compound, space group, functional, energy above hull (E_hull) [meV/atom], cohesive energy Ec [eV per atom], D_calc [g/cc], ΔHf (incl. SOC) [eV per atom]
PbZn(SO4)2, R-3, r²SCAN, 15, 4.31, 5.38, -1.530